Calculated properties

In2Al3PAs4 [Cm], (010) surface, 8.2 Å film | TM | calculated energy band gap: 1.3 eV
Pt [I4/mmm], Lu$_\text{Pt}$ center, substitution level 1/36 | r²SCAN | substitution energy: -4.2 eV